Calculated properties

Cd3 S2 Se1 Sn1 Te1 [Pmm2, No. 25] | OFR2 | near-Fermi-level density of states (DOS, window half-width ≈ 0.4 eV): 0.140 states/eV per atom
palladium silicide [P4/nmm, No. 129] | SOGGA | near-Fermi-level density of states (DOS, window half-width ≈ 0.4 eV): 0.173 states/eV per atom
Mg5 Rh6 Sn1 [C2/m, No. 12], neutral interstitial carbon, 36-atom host supercell | HSEsol | near-Fermi-level density of states (DOS, window half-width ≈ 0.4 eV): 0.257 states/eV per atom
B11 TiAu [P4/nmm], Pd substituting for Ti, 1 in 16 | r2SCAN+SOC | near-Fermi-level density of states (DOS, window half-width ≈ 0.4 eV): 0.651 states/eV per atom